Calculated properties

| Crystal | Symmetry | Case | Functional | Result |
|---|---|---|---|---|
| Ta2Nb2AsP3 | C2 | Ti substituting for Ta (site 2 of 2), 1 in 8 | DFT (LDA) | computed energy gap between occupied and unoccupied states 0.000 eV |
| orthorhombic TiHfO4 | Pmma, no. 51 | (100) face, t_film = 7.8 Å | DFT-PBEsol | VBM depth below vacuum 6.80 eV |